Simulation summary

According to RPA, on RPBE's structures, rhombohedral PdTe<sub>3</sub>(0001) surface (No. 166) (sites: 1) has a RPA adsorption energy of O of 1.90 eV, a RPA adsorption energy of OH of 1.09 eV and a RPA adsorption energy of O relative to that of OH of 0.82 eV.